Simulation summary

Calculations on an isolated Na atom adsorbed on the basal plane of single-layer 1T-HfS₂ with transition-state theory on rev-vdW-DF2 with r²SCAN+rVV10's prefactor (remark: the same calculation in r2SCAN+rVV10 missed its lab check on barriers) yield a Γ_hop per path in the easiest direction at 25 °C of 2.4e+10 s⁻¹ and a Γ_hop per path in the easiest direction at 100 °C of 6.3e+10 s⁻¹. With transition-state theory on RPBE with r²SCAN+rVV10's prefactor, we obtain for a single Au adatom on Au(111) under 3% of biaxial tension (remark: not checked against measurements; only a scale, as the barrier is under 3 kT) a Γ_hop per path in the easiest direction at 400 °C of 1.4e+11 s⁻¹. Calculations on an adsorbed Ir monomer on compressively strained Ti(0001) (3%, biaxial) with transition-state theory on r²SCAN+rVV10 with PBEsol's prefactor (remark: not checked against measurements; probably depends on the cell's size; the clean slab's structure differs between functionals) yield a Γ_hop per path in the easiest direction at 25 °C of 2.7e+07 s⁻¹, a Γ_hop per path in the easiest direction at 100 °C of 2.6e+08 s⁻¹, a Γ_hop per path in the easiest direction at 250 °C of 3.4e+09 s⁻¹ and a Γ_hop per path in the easiest direction at 400 °C of 1.4e+10 s⁻¹. Calculations on Mg/Hf(0001) (single adatom) with transition-state theory on PBEsol (remark: the same calculation in r2SCAN+rVV10 missed its lab check on barriers; only a scale, as the barrier is under 3 kT) yield a Γ_hop per path in the easiest direction at 100 °C of 1.7e+11 s⁻¹, a Γ_hop per path in the easiest direction at 250 °C of 3.8e+11 s⁻¹ and a Γ_hop per path in the easiest direction at 400 °C of 5.9e+11 s⁻¹. With transition-state theory on PBEsol, we obtain for an adsorbed Mn monomer on Rh(111) stretched biaxially by 1.5% (remark: not checked against measurements; only a scale, as the barrier is under 3 kT) a Γ_hop per path in the easiest direction at 400 °C of 1.6e+11 s⁻¹. Calculations on a single Si adatom on W(100) with transition-state theory on PBEsol with r²SCAN+rVV10's prefactor (remark: the same calculation in r2SCAN+rVV10 missed its lab check on barriers) yield a Γ_hop per path in the easiest direction at 25 °C of 7.2e-23 s⁻¹, a Γ_hop per path in the easiest direction at 100 °C of 8.2e-16 s⁻¹, a Γ_hop per path in the easiest direction at 250 °C of 9.2e-08 s⁻¹ and a Γ_hop per path in the easiest direction at 400 °C of 0.0027 s⁻¹. Calculations on a single Cl adatom on Re(0001) with transition-state theory on PBEsol with r²SCAN+rVV10's prefactor (remark: the same calculation in r2SCAN+rVV10 missed its lab check on barriers) yield a Γ_hop per path in the easiest direction at 25 °C of 4e+07 s⁻¹, a Γ_hop per path in the easiest direction at 100 °C of 4.2e+08 s⁻¹, a Γ_hop per path in the easiest direction at 250 °C of 6.2e+09 s⁻¹ and a Γ_hop per path in the easiest direction at 400 °C of 2.8e+10 s⁻¹. With transition-state theory on PBEsol, we obtain for the W monomer on a monolayer of Ru strained pseudomorphically to Mo(110) (remark: not checked against measurements; probably depends on the cell's size; the added element's arrangement is assumed; the prefactor is assumed, and may be tenfold off) a Γ_hop per path in the easiest direction at 25 °C of 6.4 s⁻¹, a Γ_hop per path in the easiest direction at 100 °C of 2100 s⁻¹, a Γ_hop per path in the easiest direction at 250 °C of 1.6e+06 s⁻¹ and a Γ_hop per path in the easiest direction at 400 °C of 6.9e+07 s⁻¹. Calculations on an adsorbed Pt monomer on compressively strained Cu(110) (1.5%, biaxial) with transition-state theory on r²SCAN+rVV10 (remark: not checked against measurements) yield a Γ_hop per path in the easiest direction at 25 °C of 6200 s⁻¹, a Γ_hop per path in the easiest direction at 100 °C of 310000 s⁻¹, a Γ_hop per path in the easiest direction at 250 °C of 2.7e+07 s⁻¹ and a Γ_hop per path in the easiest direction at 400 °C of 3.3e+08 s⁻¹. With transition-state theory on PBEsol with r²SCAN+rVV10's prefactor, we obtain for a single Co adatom on monolayer 1T-PtS2 (remark: the same calculation in r2SCAN+rVV10 missed its lab check on barriers) a Γ_hop per path in the easiest direction at 25 °C of 9.6e+06 s⁻¹, a Γ_hop per path in the easiest direction at 100 °C of 1.3e+08 s⁻¹, a Γ_hop per path in the easiest direction at 250 °C of 2.7e+09 s⁻¹ and a Γ_hop per path in the easiest direction at 400 °C of 1.4e+10 s⁻¹. Calculations on Ag/Fe(100) (single adatom) with transition-state theory on RPBE (remark: the same calculation in r2SCAN+rVV10 missed its lab check on barriers) yield a Γ_hop per path in the easiest direction at 25 °C of 2.3e+06 s⁻¹, a Γ_hop per path in the easiest direction at 100 °C of 3.5e+07 s⁻¹, a Γ_hop per path in the easiest direction at 250 °C of 7.8e+08 s⁻¹ and a Γ_hop per path in the easiest direction at 400 °C of 4.3e+09 s⁻¹. With transition-state theory on RPBE with r²SCAN+rVV10's prefactor, we obtain for Ge/Mg(0001) (single adatom) (remark: the same calculation in r2SCAN+rVV10 missed its lab check on barriers) a Γ_hop per path in the easiest direction at 25 °C of 7.7e+10 s⁻¹. Calculations on P/Pd(100) (single adatom) with transition-state theory on RPBE (remark: the same calculation in r2SCAN+rVV10 missed its lab check on barriers; the program warned about an electronic state; the slab's magnetism may be an artefact; the prefactor is assumed, and may be tenfold off) yield a Γ_hop per path in the easiest direction at 25 °C of 0.027 s⁻¹, a Γ_hop per path in the easiest direction at 100 °C of 26 s⁻¹, a Γ_hop per path in the easiest direction at 250 °C of 71000 s⁻¹ and a Γ_hop per path in the easiest direction at 400 °C of 6.1e+06 s⁻¹. Calculations on a single Co adatom on Ta(110) with Zr in a quarter of its top layer with transition-state theory on PBEsol with r²SCAN+rVV10's prefactor (remark: not checked against measurements; functionals disagree on its spin; the added element's arrangement is assumed) yield a Γ_hop per path in the easiest direction at 25 °C of 1.9e-06 s⁻¹, a Γ_hop per path in the easiest direction at 100 °C of 0.0093 s⁻¹, a Γ_hop per path in the easiest direction at 250 °C of 150 s⁻¹ and a Γ_hop per path in the easiest direction at 400 °C of 32000 s⁻¹. With transition-state theory on PBEsol, we obtain for Pb/Ru(101̄0) (single adatom) (remark: the same calculation in r2SCAN+rVV10 missed its lab check on barriers) a Γ_hop per path in the easiest direction at 25 °C of 1.3e+09 s⁻¹, a Γ_hop per path in the easiest direction at 100 °C of 5.6e+09 s⁻¹, a Γ_hop per path in the easiest direction at 250 °C of 2.9e+10 s⁻¹ and a Γ_hop per path in the easiest direction at 400 °C of 7.3e+10 s⁻¹. With transition-state theory on PBEsol with r²SCAN+rVV10's prefactor, we obtain for an isolated Au atom on a single MoSe₂ layer (remark: the same calculation in r2SCAN+rVV10 missed its lab check on barriers; the search for paths was incomplete) a Γ_hop per path in the easiest direction at 25 °C of 5e+09 s⁻¹. Calculations on Ag/Al(110) (single adatom) with transition-state theory on PBEsol with r²SCAN+rVV10's prefactor (remark: the same calculation in r2SCAN+rVV10 missed its lab check on barriers) yield a Γ_hop per path in the easiest direction at 25 °C of 9000 s⁻¹, a Γ_hop per path in the easiest direction at 100 °C of 440000 s⁻¹, a Γ_hop per path in the easiest direction at 250 °C of 3.8e+07 s⁻¹ and a Γ_hop per path in the easiest direction at 400 °C of 4.5e+08 s⁻¹. Calculations on a single Hf adatom on monolayer WSe2 with transition-state theory on PBEsol with r²SCAN+rVV10's prefactor (remark: the same calculation in r2SCAN+rVV10 missed its lab check on barriers; the adatom is metastable, as it's lower once it enters or rearranges the surface) yield a Γ_hop per path in the easiest direction at 25 °C of 0.49 s⁻¹, a Γ_hop per path in the easiest direction at 100 °C of 210 s⁻¹, a Γ_hop per path in the easiest direction at 250 °C of 210000 s⁻¹ and a Γ_hop per path in the easiest direction at 400 °C of 9.5e+06 s⁻¹. With transition-state theory on RPBE with r²SCAN+rVV10's prefactor, we obtain for an adsorbed Ta monomer on Ir(111) stretched biaxially by 3% (remark: not checked against measurements) a Γ_hop per path in the easiest direction at 25 °C of 800 s⁻¹, a Γ_hop per path in the easiest direction at 100 °C of 65000 s⁻¹, a Γ_hop per path in the easiest direction at 250 °C of 9.7e+06 s⁻¹ and a Γ_hop per path in the easiest direction at 400 °C of 1.6e+08 s⁻¹. Calculations on Cl/Zr(0001) (single adatom) with transition-state theory on RPBE with PBEsol's prefactor (remark: the same calculation in r2SCAN+rVV10 missed its lab check on barriers; the program warned about an electronic state; the slab's magnetism may be an artefact; only a scale, as the barrier is under 3 kT) yield a Γ_hop per path in the easiest direction at 400 °C of 1.8e+11 s⁻¹. Calculations on Ta/Ni(100) (single adatom) with transition-state theory on RPBE (remark: the same calculation in r2SCAN+rVV10 missed its lab check on barriers) yield a Γ_hop per path in the easiest direction at 25 °C of 1.8e-06 s⁻¹, a Γ_hop per path in the easiest direction at 100 °C of 0.0078 s⁻¹, a Γ_hop per path in the easiest direction at 250 °C of 110 s⁻¹ and a Γ_hop per path in the easiest direction at 400 °C of 22000 s⁻¹. With transition-state theory on r²SCAN+rVV10, we obtain for Rh/Ag(100) (single adatom) (remark: this method missed its lab check on barriers) a Γ_hop per path in the easiest direction at 25 °C of 0.0025 s⁻¹, a Γ_hop per path in the easiest direction at 100 °C of 2.7 s⁻¹, a Γ_hop per path in the easiest direction at 250 °C of 7800 s⁻¹ and a Γ_hop per path in the easiest direction at 400 °C of 650000 s⁻¹. Calculations on an isolated Na atom adsorbed on the basal plane of single-layer 1T-ZrS₂ with transition-state theory on PBEsol with r²SCAN+rVV10's prefactor (remark: the same calculation in r2SCAN+rVV10 missed its lab check on barriers; only a scale, as the barrier is under 3 kT) yield a Γ_hop per path in the easiest direction at 400 °C of 2.8e+11 s⁻¹. Calculations on a single Na atom adsorbed on the bare Ta-terminated θ-TaN(0001) surface with transition-state theory on r²SCAN+rVV10 with rev-vdW-DF2's prefactor (remark: this method missed its lab check on barriers; the program warned about an electronic state; the slab's magnetism may be an artefact; only a scale, as the barrier is under 3 kT) yield a Γ_hop per path in the easiest direction at 25 °C of 7.3e+11 s⁻¹, a Γ_hop per path in the easiest direction at 100 °C of 8.8e+11 s⁻¹, a Γ_hop per path in the easiest direction at 250 °C of 1.1e+12 s⁻¹ and a Γ_hop per path in the easiest direction at 400 °C of 1.2e+12 s⁻¹.